{"compound": "HgF2", "space_group": "Fm-3m", "method": "DFT-PBE", "polycrystalline shear modulus in the Voigt-Reuss-Hill approximation [GPa]": 11.78, "E_Hill [GPa]": 33.81, "elastic constant C11 [GPa]": 134.8, "elastic constant C12 [GPa]": 62.80, "elastic constant C44 [GPa]": 4.27}
{"compound": "B2 LuMg", "space_group": "Pm-3m", "method": "PET-OMAD-S (machine-learned potential)", "polycrystalline shear modulus in the Voigt-Reuss-Hill approximation [GPa]": 23.55, "E_Hill [GPa]": 60.58, "elastic constant C11 [GPa]": 57.97, "elastic constant C12 [GPa]": 41.87, "elastic constant C44 [GPa]": 46.49, "Poisson's ratio from the Hill-averaged bulk and shear moduli": 0.286}